| Formula | Symmetry | Case | Functional | Site-averaged size of the atomic-sphere spin moment on vanadium [Bohr magnetons] |
|---|---|---|---|---|
| Be0.967V0.033Te | #216 | randomly mixed alloy | r2SCAN | 2.46 |